Ca2BeMnO5 in Cmc2_1, orthorhombic by r2SCAN+U → electron effective mass m* 1.50 mₑ
zincblende magnesium selenide in F-43m, cubic by r2SCAN+rVV10 → electron effective mass m* 0.22 mₑ
In4GeSb2Te in I-42m, tetragonal by r2SCAN+rVV10 → electron effective mass m* 0.02 mₑ
AgBi2Cl8 in P-1 by r2SCAN+rVV10 → electron effective mass m* 8.80 mₑ
BaMg2P2 in Fddd, orthorhombic by r2SCAN+rVV10 → electron effective mass m* 0.34 mₑ
Tl2Y2ZrSe6 in C2/m, monoclinic by r2SCAN+rVV10 → electron effective mass m* 0.81 mₑ
ordered Sr2MgW0.4Mo0.6O6 in C2/m, monoclinic by DFT (r2SCAN) → electron effective mass m* 1.40 mₑ
LiTi2N3 in Immm, orthorhombic by DFT (r2SCAN) → electron effective mass m* 0.45 mₑ
MnS2 in Pmn21 by r2SCAN+rVV10 → electron effective mass m* 1.30 mₑ
Li3Pb2USe6 in C2/m by r2SCAN+rVV10 → electron effective mass m* 13.00 mₑ
KCoS2 in P-3m1, trigonal by DFT (r2SCAN) → electron effective mass m* 0.76 mₑ
Ba2SrPbS4 in Imma, orthorhombic by r2SCAN+rVV10 → electron effective mass m* 0.54 mₑ